DFT results

| crystal | space group | theory | calculated electronic band gap [eV] |
|---|---|---|---|
| monoclinic LuNbO₄ | P2/c | hybrid DFT (HSE06) | 4.97 |